DFT results

Ta2VB6 (R-3m, No. 166), molybdenum dopant on a vanadium site (Mo_V), substituted fraction x = 1/4; AM05; mean density of states in a window of roughly ±0.4 eV centred on E_F: 0.405 states/eV per atom
FeNi2 (I4/mmm, No. 139), platinum dopant on an iron site (Pt_Fe), substituted fraction x = 1/9; PBE; mean density of states in a window of roughly ±0.4 eV centred on E_F: 0.998 states/eV per atom; spin polarisation in the vicinity of the Fermi level: -54.04 %; total magnetic moment per cell: 33.57 Bohr magnetons; largest local spin magnetic moment μ_spin: 2.737 Bohr magnetons
Ti3Pb (P63/mmc), Mg substituting for Pb, under +1.2% of biaxial strain in the (0001) plane, 25% Mg; PBEsol; mean density of states in a window of roughly ±0.4 eV centred on E_F: 1.248 states/eV per atom
Co3NiSi8 (I4/mmm, No. 139), neutral cobalt monovacancy (V_Co) (site 1 of 2), supercell of 24 atoms; LDA; mean density of states in a window of roughly ±0.4 eV centred on E_F: 0.283 states/eV per atom
Ta3Nb2C5 (R-3m), Hf substituting for Nb, 16.7% Hf; PBEsol; mean density of states in a window of roughly ±0.4 eV centred on E_F: 0.329 states/eV per atom
RuRh (R-3m), neutral Rh-on-Ru antisite, 32-atom cell; PBEsol; mean density of states in a window of roughly ±0.4 eV centred on E_F: 1.081 states/eV per atom
ScAgSn (P31m, No. 157), neutral tin monovacancy (V_Sn) (next to 6 Ag and 3 Sc), supercell of 27 atoms; r2SCAN+D3(BJ)-ATM; mean density of states in a window of roughly ±0.4 eV centred on E_F: 0.333 states/eV per atom
Si2CGe (P-4m2, No. 115), neutral interstitial lithium (Li_i), supercell of 32 atoms; r2SCAN+D3(BJ)-ATM+SOC; mean density of states in a window of roughly ±0.4 eV centred on E_F: 0.135 states/eV per atom